DFT results

Formula, Symmetry, Case, Functional, Remark, Result
monoclinic Sc2W2C3(001) surface, C2/m, film thickness 10.3 Å, r²SCAN, -, work function Φ 4.40 eV
FeRh2Ge, -, "slab cut parallel to the (100) plane, ~8 Å thick, indexed on the ordered crystal's axes", GGA-PBEsol, -, lattice parameter a 3.951 Å; cell parameter along the b axis 6.748 Å; average nearest-neighbor distance 2.553 Å; thickness excluding van der Waals radii 6.056 Å
tetragonal Mg3Ge2, P4/mbm, -, PET-OMAD-S (machine-learned potential), -, bulk modulus B_0 53 GPa
orthorhombic Sn3ZnO4, Amm2, -, rVV10, -, softest optical mode frequency at q = 0 (negative if unstable) 29.96 cm^-1
trigonal K2CuIrH6(11-20) surface, P-3m1, film thickness 11.3 Å, vdW-DF3-opt1, doubtful: it includes the strain energy of another functional's geometry, γ_surf 0.42 J m⁻²
tetragonal BaZnAlSi2, I-4m2, -, LDA, -, electronic density of states near the Fermi level (within about 0.4 eV) 0.379 states/eV per atom
tetragonal TiIrCoGe, I-4m2, -, HISS, -, calculated bandgap energy 0.00 eV
hexagonal CaC12, P6/mmm, -, vdW-DF-C09, -, electronic density of states near the Fermi level (within about 0.4 eV) 0.167 states/eV per atom
triclinic BaSr3Cu4O6, P1, -, optB88-vdW, doubtful: it includes the strain energy of another functional's geometry, "energy of mixing ΔE_mix (reference states: Ba2Cu2O3 and Sr2Cu2O3, both in space group C2/m) 5.831 meV atom⁻¹"
monoclinic SrAg2Te2(001) surface, C2/c, film thickness 10.1 Å, LDA, -, electron affinity χ 3.32 eV
monoclinic NbMo5W, Pm, -, r²SCAN, -, "electronic density of states near the Fermi level (within about 0.4 eV) 0.497 states/eV per atom; energy of mixing ΔE_mix (reference states: NbMo6 and NbW6, both in space group R-3m) 3.766 meV atom⁻¹"
orthorhombic NiPd3Cu2Sn2, Pmmm, -, HSEsol+SOC, -, mean atomic volume 14.4 A^3/atom